Calculated properties

We ran r²SCAN+rVV10 on a surface N atom (bonded to 2 H and Al, and to Ga of the adsorbate; accepting 2 H bonds from N, donating 2 H bonds to N; 0.1 Å above the adsorbate-free surface's top heavy atom) beside intact adsorbed GaMe3 on AlN(0001) with 75% NH₂ and 25% NH₃ on the top-layer Al sites (coverage 1.00 per nm²) (remark: the slab has an unscreened polarization field) and found that its min. N-H bond distance is 1.02 Å, its distance from N to its farthest bonded H neighbor is 1.04 Å, its N-Al bond distance is 1.94 Å, its interatomic distance of the N-Ga bond (substrate to adsorbate) is 2.31 Å, its minimum H···A hydrogen-bond distance with this atom as acceptor A and N as donor is 2.12 Å and its min. donated HB length (H···N) is 1.94 Å.

When a surface N atom (bonded to 2 H and Si, and to Hf of the adsorbate; donating an H bond to Cl, donating an H bond to N; level with the adsorbate-free surface's top heavy atom; one of 3 alike) beside the adsorbed product of the step N-HfCl3* + NH3 → N-HfCl2(NH2)* + HCl (earlier: HfCl4 binds at N-H and loses Cl as HCl) on Si₃N₄(0001) (β phase, NH₂: 6.0 nm⁻², NH: 6.0 nm⁻²) (coverage 0.67 per nm²) is calculated with r²SCAN+rVV10 (remark: the product may have lower forms), the min. N-H bond distance is 1.01 Å, the distance from N to its farthest bonded H neighbor is 1.02 Å, the N-Si bond distance is 1.75 Å, the interatomic distance of the N-Hf bond (substrate to adsorbate) is 2.55 Å, the H-to-acceptor separation in the H bond donated to chlorine is 2.30 Å and the H-to-acceptor separation in the H bond donated to nitrogen is 2.26 Å.